Calculations on ordered W0.5Mo0.5Se2 (space group Cc) with optB88-vdW yield a formation energy of -0.6 eV/atom.
Calculations on Zn2SnO4 (space group Pbam) with RPBE yield a volume of 13 Å³/atom.
Calculations on ordered Hf0.5Zr0.5N (space group P4/mmm) (+0.8% isotropic strain within the (001) plane) with PBE (remark: without LO-TO splitting) yield a highest zone-center phonon frequency of 498 cm-1.
With PET-OMat-S (machine-learned potential), we obtain for Cu2AgNi3Ge2 (space group Pmm2) a lowest optical phonon at the zone centre (negative if imaginary) of 73.94 cm⁻¹.
Calculations on NiPt2Fe6Mn (space group P4mm) with PBEsol (remark: doubtful) yield a formation energy of 0.0 eV/atom.
With EAM (force field), we obtain for Ni2PdPtFe2 (space group P2/m) (+2.25% shear, axes [001] and [010]) an energy relative to the unstrained cell of 0.833 meV/atom and a shear stress of 0.961 GPa.
With GFN1-xTB (tight binding), we obtain for beta-silicon nitride (under biaxial strain of +2% in the (0001) plane, other dimensions fixed) a hole mass (harmonic mean over directions) of 1.805 m_e, an energy relative to the unstrained cell of 13.02 meV/atom and a mean in-plane stress, positive in tension of 8.824 GPa.
With PET-OMat-S+D3(BJ) (machine-learned potential), we obtain for ordered Ge0.5Si0.5O2 (space group P21) (-1.5% isotropic strain within the (001) plane) a volume of 14 Å³/atom.
Calculations on PdNa2I6 (space group I4/mmm) with PBEsol yield a volume of 34 Å³/atom.
With r²SCAN, we obtain for Ir2Si (space group P63/mmc) (on the lattice of Ni2Si) a density of states within about 0.2 eV of the Fermi level of 0.331 states/eV per atom.
With r2SCAN+D3(BJ), we obtain for ordered HfSSe0.5Te0.5 (space group Cm) a lattice constant a of 26.03 Å, a lattice constant b of 3.716 Å, a lattice constant c of 6.449 Å, a density of 6.867 g/cm³, a mean distance to the nearest neighbour of 2.612 Å and a β of the conventional cell of 103.2 °.
Calculations on GaB2N2P (space group P3m1) with PET-OMAD-S (machine-learned potential) (remark: without LO-TO splitting) yield a highest zone-center phonon frequency of 956 cm-1.